| formula | space group | system | functional | remark | result |
|---|---|---|---|---|---|
| VMo2 | Cmcm | (110) surface, 12.0 Å film | GAM | - | WF 3.6 eV |
| Ag₃AsS₄ | Pmn2₁ | Cd_Ag (site 2 of 2), 1-in-12 replacement | HSE06 hybrid DFT | - | calculated energy gap between occupied and unoccupied states 0.000 eV |
| FeCo₂Pt intermetallic | I4̄m2 | - | BEEF-vdW | - | D(E) averaged from about 0.2 eV below to about 0.2 eV above EF 0.881 states/eV per atom; average electron speed at the Fermi level 3.257 10⁵ m/s; spin polarisation of the electronic states near the Fermi level -65.05 %; maximum local spin moment 2.792 μ_B |
| barium manganese iron arsenide (BaMnFeAs₂) | I4̄m2 | (100) surface, slab thickness = 7.9 Å | r2SCAN+rVV10 | doubtful | spin polarisation of the electronic states near the Fermi level 12.82 % |
| TiNbWAl | P4mm | (110) surface, 4.6 Å film | r2SCAN+D3(BJ)-ATM | - | D(E) averaged from about 0.2 eV below to about 0.2 eV above EF 1.032 states/eV per atom |
| ordered ZrSe₀.₅Te₁.₅ | - | Hf_Zr (next to 6 Te) in a sheet, 1-in-12 replacement | HSE06 hybrid DFT | - | calculated energy gap between occupied and unoccupied states 0.152 eV |
| strontium copper manganese telluride (SrCuMnTe₃) | P2₁/m | - | DFT (PBEsol) | - | volume 26 Å3/atom |
| ordered Cs₁.₅Na₁.₅As | R3̄m | neutral Liᵢ, 32-atom cell, μi = μi(pure element) | DFT-LDA | doubtful: it includes the strain energy of another functional's geometry | formation enthalpy -0.2 eV |
| CaGaAl₂ intermetallic | - | slab model of the (001) surface, about 11 Å thick, orientation given in the ordered crystal's axes, with magnesium in place of the outermost aluminum | DFT-LDA | - | calculated band gap Eg 0.0 eV |
| BaSr₂Ca₃ intermetallic | P4/mmm | Mg_Sr, 1-in-8 replacement | rev-vdW-DF2 | doubtful: it includes the strain energy of another functional's geometry | substitution energy 0.0 eV |
| Sc₅SeS₅ | C2/m | - | DFT-LDA | - | D(E) averaged from about 0.4 eV below to about 0.4 eV above EF 0.388 states/eV per atom |
| Al2NP | Cm | (010) surface, 8.7 Å film | DFT-LDA | - | electron affinity 4.2 eV |
| Ni₄Ag₃In₃ intermetallic | P3̄m1 | neutral Cᵢ, periodic cell with 30 atoms | HSE06 hybrid DFT | - | D(E) averaged from about 0.4 eV below to about 0.4 eV above EF 0.366 states/eV per atom |
| beta-Nb₂C | - | Bi_Nb, 1-in-18 replacement | MACE-MPA-0 (machine-learned potential) | - | substitution energy 3.5 eV |
| barium aluminum germanide (BaAl₂Ge₂) | I4/mmm | Si_Ge, 1-in-10 replacement | DFT (PBEsol) | - | substitution energy 0.2 eV |
| magnesium tin arsenide (MgSn₂As₂) | R3̄m | - | MACE-MPA-0 (machine-learned potential) | - | K0 40 GPa |
| thallium niobium oxide (Tl₃NbO₄) | Imm2 | Cd_Tl (3-fold site), 1-in-12 replacement | r2SCAN+rVV10 | - | calculated largest Eg near the Fermi energy 1.069 eV; calculated energy gap between occupied and unoccupied states 0.861 eV |
| ordered Ge₀.₂₅Si₀.₇₅ | P3m1 | neutral V_Si (site 3 of 6), 32-site supercell, μ_Ge at the Ge-rich limit | OFR2 | - | formation enthalpy 3.3 eV |
| calcium ruthenium iridium oxide (Ca₂RuIrO₆) | C2/m | - | M06-SX | doubtful | net magnetization 0.1 μ_B/atom |
| Rb₂PdSSe | Cmc2₁ | neutral V_Rb (9-fold site), periodic cell with 30 atoms | r2SCAN+D3(BJ)-ATM | doubtful | total spin moment ms of the cell 0.985 μ_B |
| SrGa₆ intermetallic | P4/nbm | (101) surface, slab thickness = 11.9 Å | HSE06 hybrid DFT | - | D(E) averaged from about 0.2 eV below to about 0.2 eV above EF 0.274 states/eV per atom |
| perovskite BiInO₃ | Pna2₁ | (100) surface, slab thickness = 11.9 Å | HSE06 hybrid DFT | - | electron affinity 3.1 eV |
| CdHgSSe | P3m1 | (112̄0) surface, slab thickness = 4.2 Å | DFT-LDA | - | calculated band gap Eg 1.8 eV |
| MoAl₅ intermetallic | P6₃22 | W_Mo, 1-in-6 replacement | MS-B86bl | doubtful: it includes the strain energy of another functional's geometry | substitution energy 0.5 eV |
| hafnium telluride (Hf₅Te₄) | I4/m | (110) surface, slab thickness = 15.0 Å | r2SCAN meta-GGA | - | D(E) averaged from about 0.2 eV below to about 0.2 eV above EF 0.509 states/eV per atom |
| InAlTe2 | R3m | - | DFT (PBEsol) | - | volume 27 Å3/atom |
| CV₂ | P3̄m1 | Y_V, 1-in-18 replacement | BEEF-vdW | - | D(E) averaged from about 0.4 eV below to about 0.4 eV above EF 0.702 states/eV per atom |
| V2MoCo | Fm-3m | - | PBEsol+DMFT | - | maximum PM-phase persistent d-shell moment 0.501 μ_B; maximum instantaneous local moment of a d shell 1.865 μ_B |
| CaTaPd₆ intermetallic | P4/mmm | neutral Hᵢ, 32-atom cell, μi = μi(pure element) | r2SCAN+SOC | doubtful | formation enthalpy -0.1 eV |
| In4Ga2P3Sb3 | P1 | neutral In vacancy (site 4 of 4), 36-atom cell | SOGGA | - | D(E) averaged from about 0.4 eV below to about 0.4 eV above EF 0.239 states/eV per atom |
| scandium indium gallium nitride (ScInGaN₃) | P3̄m1 | Ti_Sc, 1-in-8 replacement | DFT (PBEsol) | - | substitution energy 1.3 eV |
| Ca₅SbP₂ | Fmmm | Se_P, 1-in-8 replacement | r2SCAN+SOC | doubtful: it includes the strain energy of another functional's geometry | substitution energy -1.0 eV |